{"compound": "HgMgTe2", "space_group": "P63mc, No. 186", "method": "GGA-PBE", "elastic constant C33 [GPa]": 54.73, "elastic constant C44 [GPa]": 10.15, "Poisson's ratio (Hill average)": 0.339, "longitudinal speed of sound in a polycrystal [km/s]": 2.994, "transverse speed of sound in a polycrystal [km/s]": 1.478, "elastic Debye temperature [K]": 150.1}
{"compound": "SnSiO4", "space_group": "I-4, No. 82", "method": "GGA-PBEsol", "elastic constant C33 [GPa]": 33.69, "elastic constant C44 [GPa]": 11.64, "Poisson's ratio (Hill average)": 0.228, "longitudinal speed of sound in a polycrystal [km/s]": 3.324, "transverse speed of sound in a polycrystal [km/s]": 1.973, "elastic Debye temperature [K]": 248.8}
{"compound": "ScInN2", "space_group": "R-3m, No. 166", "method": "GGA-PBE", "elastic constant C33 [GPa]": 339.5, "elastic constant C44 [GPa]": 76.91, "Poisson's ratio (Hill average)": 0.263, "longitudinal speed of sound in a polycrystal [km/s]": 7.026, "transverse speed of sound in a polycrystal [km/s]": 3.982, "elastic Debye temperature [K]": 571.3}
{"compound": "alpha-quartz SiO2", "space_group": "P3221", "method": "GGA-PBEsol", "elastic constant C33 [GPa]": 92.83, "elastic constant C44 [GPa]": 52.88, "longitudinal speed of sound in a polycrystal [km/s]": 5.690, "transverse speed of sound in a polycrystal [km/s]": 3.894, "elastic Debye temperature [K]": 539.5, "measured": "C33 = 107.2 GPa (quartz, single crystal, 293 K), C44 = 57.8 GPa (quartz, single crystal), longitudinal speed of sound = 5.73 km/s (quartz, natural quartz), transverse speed of sound = 3850 m/s, or 3.85 km/s (quartz, single crystal, 0° Y-cut thickness shear, constant field), Debye temperature = 572 K (alpha-quartz, single crystal, 298 K, from elastic constants)"}
{"compound": "In3GaSe4", "space_group": "P3m1, No. 156", "method": "PBEsol+D3", "elastic constant C33 [GPa]": 44.00, "elastic constant C44 [GPa]": 13.33, "Poisson's ratio (Hill average)": 0.276}
{"compound": "CoCuAl", "space_group": "I4mm", "method": "GGA-PBEsol", "elastic constant C33 [GPa]": 205.9, "elastic constant C44 [GPa]": 131.6, "Drude plasma energy (mean over directions) [eV]": 4.464, "Drude plasma energy (in the basal plane) [eV]": 4.282, "Drude plasma energy (along c) [eV]": 4.808, "resistivity times mean free path, ρλ (mean over directions) [10⁻¹⁶ Ω m²]": 11.86}
{"compound": "MgCd2Te3", "space_group": "P63mc, No. 186", "method": "GGA-PBE", "elastic constant C33 [GPa]": 60.13, "elastic constant C44 [GPa]": 10.63, "Poisson's ratio (Hill average)": 0.339, "longitudinal speed of sound in a polycrystal [km/s]": 3.240, "transverse speed of sound in a polycrystal [km/s]": 1.600, "elastic Debye temperature [K]": 162.4}
{"compound": "TiO2 (titanium dioxide)", "space_group": "P6222, No. 180", "method": "GGA-PBE", "elastic constant C33 [GPa]": 104.1, "elastic constant C44 [GPa]": 9.86, "Poisson's ratio (Hill average)": 0.413, "longitudinal speed of sound in a polycrystal [km/s]": 6.610, "transverse speed of sound in a polycrystal [km/s]": 2.547, "elastic Debye temperature [K]": 315.9, "measured": "TiO2 (phase not stated): Debye temperature = 760 K (limit as T approaches 0 K); TiO2 (rutile, P42/mnm): longitudinal speed of sound = 9.15 km/s (polycrystal), transverse speed of sound = 5.14 km/s (polycrystal); TiO2 (tetragonal): Poisson's ratio = 0.268 (293 K, polycrystal average from single-crystal data)"}